Computed values

Task: estimate the MACE-MPA-0 (machine-learned potential) result for FeTiBC (No. 129) (remark: not the ground state).
Answer: single-crystal elastic constant C44 93.31 GPa, Voigt-Reuss-Hill Poisson ratio ν_VRH 0.289, speed of sound (longitudinal, polycrystalline) 7.944 km/s, polycrystalline transverse sound velocity 4.326 km/s and elastic-constant Debye temperature T_D 679.1 K

Q: What does DFT (PBEsol) give for SnNiLuLi (No. 216)?
A: The single-crystal elastic constant C44 is 82.55 GPa, the Voigt-Reuss-Hill Poisson ratio ν_VRH is 0.217, the speed of sound (longitudinal, polycrystalline) is 4.613 km/s, the polycrystalline transverse sound velocity is 2.774 km/s and the elastic-constant Debye temperature T_D is 360.6 K.

Q: What does DFT (PBEsol) give for AuHg2GaTe4 (I-4)?
A: The single-crystal elastic constant C44 is 23.83 GPa, the Voigt-Reuss-Hill Poisson ratio ν_VRH is 0.346, the speed of sound (longitudinal, polycrystalline) is 3.018 km/s, the polycrystalline transverse sound velocity is 1.463 km/s and the elastic-constant Debye temperature T_D is 154.3 K.

Q: What does DFT (PBEsol) give for NiCa4Se6 (No. 167)?
A: The single-crystal elastic constant C44 is 10.96 GPa, the Voigt-Reuss-Hill Poisson ratio ν_VRH is 0.355, the speed of sound (longitudinal, polycrystalline) is 3.599 km/s, the polycrystalline transverse sound velocity is 1.708 km/s and the elastic-constant Debye temperature T_D is 200.7 K.